DFT results

Formula; Symmetry; Functional; Remark; Result
Bi₅Sb₃C₆H₁₂Te₁₀Cl₄; P1; rev-vdW-DF2; with spin-orbit coupling; energy above competing phases 31 meV/atom
Ca₂V₂O₇; P1̄; r2SCAN+U; -; energy above competing phases 14 meV/atom
LiCdGa₃As₄; P4̄3m; r2SCAN+rVV10; -; energy above competing phases 73 meV/atom
(NO)(AsF₆); Pa3̄; r2SCAN+rVV10; -; energy above competing phases -72 meV/atom
Tb₄YN₃; R3̄m; r2SCAN meta-GGA; -; "energy above competing phases 32 meV/atom; states at Fermi level 0.22 per eV per atom"
CuB3SeS3; C2/m; r2SCAN meta-GGA; -; energy above competing phases 59 meV/atom
CsSnSb; P6₃mc; r2SCAN+rVV10; -; energy above competing phases -10 meV/atom
LuCdF5; P21/c; PBE0; -; energy above competing phases 13 meV/atom
ScZr4B4C3; P-3m1; r2SCAN meta-GGA; -; "energy above competing phases 42 meV/atom; cohesive energy 7.16 eV/atom; states at Fermi level 0.16 per eV per atom"
InMoS₃; P312; rev-vdW-DF2; -; energy above competing phases 31 meV/atom
(NO)(PF₆); P2₁; r2SCAN+rVV10; -; energy above competing phases -42 meV/atom
YZr₂B₆; P6/mmm; r2SCAN meta-GGA; -; "energy above competing phases 24 meV/atom; cohesive energy 6.75 eV/atom; states at Fermi level 0.17 per eV per atom"
Be₆Al₄Si₈C₁₁N₄; P3m1; r2SCAN+rVV10; -; energy above competing phases 39 meV/atom
La₃Cu₃Bi₄; I4̄3d; r2SCAN+rVV10; with spin-orbit coupling; energy above competing phases 31 meV/atom
LiAlO₂; P4̄m2; r2SCAN meta-GGA; -; energy above competing phases 60 meV/atom
Nb₃V₃O₈; P2₁/m; r2SCAN+U; -; energy above competing phases 60 meV/atom
SrPbNdCoTi₂O₉; P3c1; r2SCAN+rVV10; -; energy above competing phases 27 meV/atom
GaGe₂Si₄As; R3m; r2SCAN meta-GGA; -; energy above competing phases 26 meV/atom
SrLa2Nb2WO12; C2/c; r2SCAN meta-GGA; -; "energy above competing phases 5 meV/atom; cohesive energy 6.83 eV/atom"
BaMg(TeO₃)₂; Pnma; r2SCAN meta-GGA; -; energy above competing phases 39 meV/atom
Rb₂Si₄O₉; C2/m; r2SCAN meta-GGA; -; energy above competing phases 20 meV/atom
K₄NaCo₁₂Te₁₂; Cmmm; r2SCAN meta-GGA; with spin-orbit coupling; energy above competing phases 101 meV/atom
K5V10O27F; Pm; r2SCAN meta-GGA; -; energy above competing phases 11 meV/atom
MgIr₂Sn₂; P3̄m1; r2SCAN meta-GGA; -; energy above competing phases 25 meV/atom